{"formula": "BiSbTe3", "sg": "P2/m", "case": "I on Te's site, an ordered alloy, on the 2n site with 1 Sb + 2 Bi neighbours at a mean 3.04 Å", "xc": "DD-RSH-CAM", "I–Bi nearest-neighbour bond length for charge +1 [Å]": 3.24, "I displacement from the ideal lattice site, charge state +1 [Å]": 0.04}